First-principles data

DFT-r2SCAN predicts that tetragonal PdCo2Sc3 (space group P4/mmm, tetragonal) has a V/N of 16 Å³ per atom.